Task: estimate the r2SCAN result for Si diffusion along the Σ5 (001) twist grain boundary in bcc Mo (remark: this method missed its lab check).
Answer: migration energy of the substitutional silicon–molybdenum vacancy complex along [310] 1.38 eV, migration energy of the substitutional silicon–molybdenum vacancy complex along [-130] 1.38 eV, Si interstitial(cy) migration barrier along [310] 1.69 eV and Si interstitial(cy) migration barrier along [-130] 1.69 eV